First-principles data

| crystal | space group | functional | result |
|---|---|---|---|
| tetragonal Ag4Ba2Sb3As | P-4m2, #115 | r²SCAN+rVV10 | imaginary part of the interband dielectric function at 0.5 eV 50; imaginary part of the interband dielectric function at 0.75 eV 26; imaginary part of the interband dielectric function at 1 eV 11; imaginary part of the interband dielectric function at 1.25 eV 6.6; imaginary part of the interband dielectric function at 1.5 eV 4.6; imaginary part of the interband dielectric function at 2 eV 7.0 |
| Ca2Cu2Au | C2/m | r²SCAN | imaginary part of the interband dielectric function at 3 eV 6.4; imaginary part of the interband dielectric function at 5 eV 3.4 |